DFT results

Within r²SCAN, monoclinic Sc6Si2Se3S in C2/m is found to have a shear modulus G of 56.9 GPa, a Young's modulus (Y) of 140 GPa, a ν of 0.23, a crystal density of 4.10 g/cm3, a bulk modulus −V(∂P/∂V) of 85.5 GPa and an elastic anisotropy (universal index) of 0.44.

CaAg(SeO3)2 in C2/c was studied in r²SCAN, where its shear modulus G equals 20.8 GPa, its Young's modulus (Y) equals 55.0 GPa, its ν equals 0.32, its crystal density equals 4.39 g/cm3, its bulk modulus −V(∂P/∂V) equals 47.2 GPa and its elastic anisotropy (universal index) equals 1.8.

Within r2SCAN+U, monoclinic MnPdRuO6 in C2/c is found to have a shear modulus G of 79.5 GPa, a Young's modulus (Y) of 205 GPa, a ν of 0.29, a crystal density of 6.28 g/cm3, a bulk modulus −V(∂P/∂V) of 147 GPa and an elastic anisotropy (universal index) of 0.94.

Within r²SCAN, antiperovskite lithium oxide bromide in Pm-3m is found to have a shear modulus G of 40.1 GPa, a Young's modulus (Y) of 96.1 GPa, a ν of 0.20, a crystal density of 3.14 g/cm3, a bulk modulus −V(∂P/∂V) of 53.3 GPa and an elastic anisotropy (universal index) of 0.34.

monoclinic K2BaS12O12 in P2/c was studied in r²SCAN, where its shear modulus G equals 6.7 GPa, its Young's modulus (Y) equals 17.5 GPa, its ν equals 0.31, its crystal density equals 2.40 g/cm3, its bulk modulus −V(∂P/∂V) equals 14.6 GPa and its elastic anisotropy (universal index) equals 0.87.

PtSeS in P3m1 was studied in r2SCAN+rVV10, where its shear modulus G equals 33.5 GPa, its Young's modulus (Y) equals 81.8 GPa, its ν equals 0.22, its crystal density equals 8.55 g/cm3, its bulk modulus −V(∂P/∂V) equals 25.0 GPa and its elastic anisotropy (universal index) equals 6.4.

Within r²SCAN, Hf2TiRh9 in P4/mmm is found to have a shear modulus G of 127 GPa, a Young's modulus (Y) of 326 GPa, a ν of 0.28, a crystal density of 12.6 g/cm3, a bulk modulus −V(∂P/∂V) of 243 GPa and an elastic anisotropy (universal index) of 0.51.

Within r²SCAN, trigonal Hf4Bi2AsP in P-3m1 is found to have a shear modulus G of 62.6 GPa, a Young's modulus (Y) of 159 GPa, a ν of 0.27, a crystal density of 11.8 g/cm3, a bulk modulus −V(∂P/∂V) of 116 GPa and an elastic anisotropy (universal index) of 0.92.

type-I clathrate Ba4Cu3Si20 was studied in r²SCAN, where its shear modulus G equals 44.4 GPa, its Young's modulus (Y) equals 113 GPa, its ν equals 0.27, its crystal density equals 3.92 g/cm3, its bulk modulus −V(∂P/∂V) equals 80.4 GPa and its elastic anisotropy (universal index) equals 0.08.

Within r²SCAN, NdPt2B in P6222 is found to have a shear modulus G of 46.0 GPa, a Young's modulus (Y) of 126 GPa, a ν of 0.36, a crystal density of 13.2 g/cm3, a bulk modulus −V(∂P/∂V) of 153 GPa and an elastic anisotropy (universal index) of 0.05.

Within r²SCAN, BaAg6F12 in R-3m is found to have a shear modulus G of 16.7 GPa, a Young's modulus (Y) of 46.1 GPa, a ν of 0.38, a crystal density of 6.07 g/cm3, a bulk modulus −V(∂P/∂V) of 49.3 GPa and an elastic anisotropy (universal index) of 5.2.

Within r2SCAN+rVV10, BiInSe3 in R3m is found to have a shear modulus G of 14.8 GPa, a Young's modulus (Y) of 38.9 GPa, a ν of 0.31, a crystal density of 6.85 g/cm3, a bulk modulus −V(∂P/∂V) of 30.7 GPa and an elastic anisotropy (universal index) of 0.93.

Within r2SCAN+U, monoclinic Ba2Ni2ClF7 in P2_1/m is found to have a shear modulus G of 31.8 GPa, a Young's modulus (Y) of 82.6 GPa, a ν of 0.30, a crystal density of 5.00 g/cm3, a bulk modulus −V(∂P/∂V) of 66.6 GPa and an elastic anisotropy (universal index) of 0.41.

Within r²SCAN, NbV6Sn6 in P6/mmm is found to have a shear modulus G of 84.9 GPa, a Young's modulus (Y) of 204 GPa, a ν of 0.20, a crystal density of 7.84 g/cm3, a bulk modulus −V(∂P/∂V) of 112 GPa and an elastic anisotropy (universal index) of 0.05.

cubic Mn2RuSi in F-43m was studied in r²SCAN, where its shear modulus G equals 58.2 GPa, its Young's modulus (Y) equals 155 GPa, its ν equals 0.33, its crystal density equals 7.81 g/cm3, its bulk modulus −V(∂P/∂V) equals 150 GPa and its elastic anisotropy (universal index) equals 6.2.

Within r²SCAN, Ba2Pt6ZnB in R-3m is found to have a shear modulus G of 16.9 GPa, a Young's modulus (Y) of 47.6 GPa, a ν of 0.41, a crystal density of 13 g/cm3, a bulk modulus −V(∂P/∂V) of 63.3 GPa and an elastic anisotropy (universal index) of 15.

tetragonal Ca5CuZn4 in P4/mmm was studied in r²SCAN, where its shear modulus G equals 22.0 GPa, its Young's modulus (Y) equals 55.2 GPa, its ν equals 0.25, its crystal density equals 3.65 g/cm3, its bulk modulus −V(∂P/∂V) equals 37.4 GPa and its elastic anisotropy (universal index) equals 0.45.

Within r2SCAN+U, Mg(VO)2(PO4)2·4H2O in I4/m is found to have a shear modulus G of 32.9 GPa, a Young's modulus (Y) of 86.7 GPa, a ν of 0.32, a crystal density of 2.66 g/cm3, a bulk modulus −V(∂P/∂V) of 78.4 GPa and an elastic anisotropy (universal index) of 1.2.

tetragonal ZrNbSn in I4/mmm was studied in r²SCAN, where its shear modulus G equals 46.5 GPa, its Young's modulus (Y) equals 125 GPa, its ν equals 0.34, its crystal density equals 7.89 g/cm3, its bulk modulus −V(∂P/∂V) equals 130 GPa and its elastic anisotropy (universal index) equals 4.4.

Hf4FeCo in I422 was studied in r²SCAN, where its shear modulus G equals 39.9 GPa, its Young's modulus (Y) equals 108 GPa, its ν equals 0.36, its crystal density equals 12.8 g/cm3, its bulk modulus −V(∂P/∂V) equals 129 GPa and its elastic anisotropy (universal index) equals 1.2.

ZrI3 in P63/mcm was studied in r2SCAN+rVV10, where its shear modulus G equals 11.7 GPa, its Young's modulus (Y) equals 28.1 GPa, its ν equals 0.20, its crystal density equals 5.18 g/cm3, its bulk modulus −V(∂P/∂V) equals 14.2 GPa and its elastic anisotropy (universal index) equals 0.98. Experiment gives it a density of 5.18 g/cm³ (hexagonal).

Within r²SCAN, monoclinic Y6Ge3SeS2 in C2/m is found to have a shear modulus G of 47.7 GPa, a Young's modulus (Y) of 118 GPa, a ν of 0.23, a crystal density of 5.13 g/cm3, a bulk modulus −V(∂P/∂V) of 73.1 GPa and an elastic anisotropy (universal index) of 0.48.

rhombohedral AgAl4 in R-3m was studied in r²SCAN, where its shear modulus G equals 42.8 GPa, its Young's modulus (Y) equals 112 GPa, its ν equals 0.31, its crystal density equals 4.43 g/cm3, its bulk modulus −V(∂P/∂V) equals 98.1 GPa and its elastic anisotropy (universal index) equals 0.12.

Within r2SCAN+rVV10, C10H8Ag3ClN2O4S2 in C2/c is found to have a shear modulus G of 5.7 GPa, a Young's modulus (Y) of 15.7 GPa, a ν of 0.38, a crystal density of 3.02 g/cm3, a bulk modulus −V(∂P/∂V) of 20.4 GPa and an elastic anisotropy (universal index) of 6.3.